Calculated properties

ScPt<sub>5</sub>As (P4/mmm) was studied in r2SCAN, where its volume equals 16.2 Å^3/atom. Pt substituting for Ag in AgCN4H4 (P-1) (1 in 4) was studied in PBEsol (remark: doubtful: it includes the strain energy of another functional's geometry), where its substitution energy E<sub>sub</sub> equals 1.48 eV.